Simulation summary

MgLi₂SiS₄ (space group Pna2₁); DFT-r2SCAN; depth of absorption at 30.4 nm by TDDFT: 458.3 nm; depth of absorption at 58.4 nm by TDDFT: 26.3 nm; reflectance at 30.4 nm by TDDFT: 0.13 %; reflectance at 58.4 nm by TDDFT: 5.8 %; depth of absorption at 30.4 nm over that at 58.4 nm: 17.4
2H-aluminium phosphide; r2SCAN, fully quasi-harmonic; mean linear thermal expansion at 300 K in the full quasi-harmonic approximation by r2SCAN: 3.5 10⁻⁶/K [experiment: AlP (F-43m): linear thermal expansion coefficient 4.5 10⁻⁶/K (300 K)]